Formula	Symmetry	Case	experiment	Theory	Remark	Result
tetragonal NbVCo2(110) surface	P4/mmm	7.8 Å film	-	PBEsol	-	surface energy per unit area 2.5 J m-2
cubic Co2FeSi	Fm-3m	Pt substituting for Co, 1 in 16	-	LDA	-	N(E) within ~0.4 eV of EF 1.252 states/eV per atom; spin polarization near the Fermi level -65.84 %; net magnetic moment of the simulation cell (spin only) 38.65 μ_B; maximum site-projected spin moment 2.576 μ_B
BaPdInSn2	-	(100)-oriented film, about 10 Å thick (on the ordered crystal's own axes)	-	HSE06	-	computed band gap 0.0 eV
rhombohedral Mg2Pd3Sn2	R3m	-	-	PBEsol	-	ΔHf -0.7 eV atom⁻¹
trigonal ordered Mg0.25Cd0.125Zn0.625O	P3m1	neutral Zn vacancy (site 1 of 5), 64-atom cell	-	r²SCAN	-	net magnetic moment of the simulation cell (spin only) 2 μ_B; maximum site-projected spin moment 0.492 μ_B
monoclinic ordered In0.75Al0.25P0.5Sb0.5	Pm	Sn substituting for P (next to 1 Al and 3 In), 1 in 8	-	mBEEF	doubtful: it includes the strain energy of another functional's geometry	substitution energy E_sub 1.4 eV
ZrV2Ru3	P4/mmm	(110) surface, 4.2 Å film	-	PBEsol	-	work function Φ 4.4 eV
K2VBr6	-	(111)-oriented film, about 12 Å thick (on the ordered crystal's own axes), with Ag for the outermost K	-	r²SCAN	-	work function Φ 6.4 eV
Mn4GaC2As	P-6m2	-	-	PET-OMat-S (machine-learned potential)	-	K0 183 GPa
baddeleyite-type TiO2	P21/c	-	TiO2 (TiO2(B)): band gap 3.0 eV (n-type)	SOGGA	-	computed widest gap in the density of states around EF 2.338 eV; computed E_gap (HOMO-LUMO) 2.338 eV
Hf3SSe3Te2	P3m1	-	-	HSE06+D3(BJ)	-	N(E) within ~0.4 eV of EF 0.131 states/eV per atom
Ge9Si2C	P3m1	-	-	GFN1-xTB (tight binding)	-	N(E) within ~0.4 eV of EF 0.153 states/eV per atom